DFT results

Zr2ON2 (space group P1), neutral N vacancy, site 1a at 0.74 0.76 0.74, N-rich | r²SCAN | formation energy: 3.68 eV
InAsS4 (space group No. 82), Si(As) | HSE | transition level above valence band (+1/-1): 0.73 eV | transition level below conduction band (+1/-1): 2.20 eV
Y3Ag2Zn9 (space group No. 71), (001) face, outermost layer YAg2Zn, subsurface 2 Zn | r²SCAN | work function: 3.62 eV
Cs3ZnH5 (space group No. 140), Ba(Cs), Wyckoff position 8h (0.18, 0.68, 0), chemical potentials set by the host's decomposition phases | r2SCAN with HSE06 band edges (remark: further charges may be stable) | formation energy with Fermi level in mid gap: 0.03 eV
rock-salt magnesium oxide, V(O)-V(Mg) associate | HSE | binding energy (positive if they attract) (Fermi level at the valence band's top): 0.88 eV | binding energy (positive if they attract) (Fermi level at mid-gap): 1.89 eV | binding energy (positive if they attract) (Fermi level at the conduction band's bottom): 0.12 eV | binding energy (positive if they attract) (between neutral defects): 7.13 eV
Bi6GeTe10 (space group No. 166), (0001) face, outermost layer Te, subsurface Bi, Te, Bi, Te, Te, Bi, Te and Ge, from the bulk band edges | HSE | electron affinity: 4.32 eV
SrZnSb2 (space group No. 62), (100) face, outermost layer half a plane of Sr, subsurface 2 Sb | r2SCAN+rVV10 | work function: 1.93 eV
zinc-blende ZnS (space group F-43m), Ag on Zn's site next to a vacancy of Zn | r²SCAN (remark: Ag_Zn–v_Zn can rearrange into a lower defect) | transition level above valence band (-1/-2): 0.72 eV | transition level above valence band (-2/-3): 1.52 eV